First-principles data

[r2SCAN+rVV10] ThZnBa₂Te₅ (Cmc2₁): quadrupole coupling size (Th) = 997 MHz, highest NQR line (Th) = 287 MHz
[r2SCAN] Sc4Pd2ZnGa (R-3m): quadrupole coupling size (Zn) = 0.813 MHz, highest NQR line (Zn) = 0.244 MHz, field gradient Vzz (Ga) = 0.11 ×10²¹ V/m², field gradient's asymmetry (Ga) = 0.00, quadrupole coupling size (Ga) = 0.442 MHz, highest NQR line (Ga) = 0.221 MHz
[r2SCAN] MoCaN₃ (C2/m): quadrupole coupling size (Mo) = 7.01 MHz, highest NQR line (Mo) = 1.98 MHz
[r2SCAN] BaNiRhCu (R3m): quadrupole coupling size (Cu) = 25.5 MHz, highest NQR line (Cu) = 12.8 MHz
[r2SCAN+rVV10] K2CuSb (Cmcm): quadrupole coupling size (Cu) = 43.0 MHz, highest NQR line (Cu) = 21.5 MHz, field gradient Vzz (Sb) = -1.71 ×10²¹ V/m², field gradient's asymmetry (Sb) = 0.93, quadrupole coupling size (Sb) = 22.4 MHz, highest NQR line (Sb) = 6.00 MHz
[r2SCAN+U] VCaF₄ (C2/c): quadrupole coupling size (V) = 8.35 MHz, highest NQR line (V) = 1.73 MHz
[r2SCAN] stannite Cu2ZnGeS4 (I-42m): quadrupole coupling size (Zn) = 6.42 MHz, highest NQR line (Zn) = 1.93 MHz, field gradient Vzz (Ge) = 0.53 ×10²¹ V/m², field gradient's asymmetry (Ge) = 0.00, quadrupole coupling size (Ge) = 2.50 MHz, highest NQR line (Ge) = 0.417 MHz
[r2SCAN+rVV10] Pt₃MgBa₂Sb₄ (P4̄m2): quadrupole coupling size (Mg) = 2.37 MHz, highest NQR line (Mg) = 0.710 MHz
[r2SCAN+rVV10] HfLaSb (I4/mmm): quadrupole coupling size (Hf) = 628 MHz, highest NQR line (Hf) = 120 MHz, field gradient Vzz (Sb) = 2.21 ×10²¹ V/m², field gradient's asymmetry (Sb) = 0.00, quadrupole coupling size (Sb) = 29.1 MHz, highest NQR line (Sb) = 8.72 MHz
[r2SCAN] δ-magnesium tetrahydridoborate: quadrupole coupling size (B) = 0.411 MHz, highest NQR line (B) = 0.224 MHz
[r2SCAN] Ga₂Ru₃Sc (Cmmm): quadrupole coupling size (Ga) = 9.01 MHz, highest NQR line (Ga) = 4.70 MHz
[r2SCAN] Co₃DyB₂ (P6/mmm): quadrupole coupling size (B) = 0.216 MHz, highest NQR line (B) = 0.108 MHz
[r2SCAN] Al₂LaBaGe (Cmcm): quadrupole coupling size (La) = 18.1 MHz, highest NQR line (La) = 3.86 MHz, field gradient Vzz (Ge) = -3.44 ×10²¹ V/m², field gradient's asymmetry (Ge) = 0.14, quadrupole coupling size (Ge) = 16.3 MHz, highest NQR line (Ge) = 2.71 MHz
[r2SCAN] EuCu2 (Imma): quadrupole coupling size (Cu) = 14.7 MHz, highest NQR line (Cu) = 7.50 MHz
[r2SCAN] Ti₂MgSe₄ (C2/m): quadrupole coupling size (Ti) = 17.3 MHz, highest NQR line (Ti) = 3.70 MHz
[r2SCAN] ZnAu₄Pd (C2/m): quadrupole coupling size (Zn) = 3.89 MHz, highest NQR line (Zn) = 1.09 MHz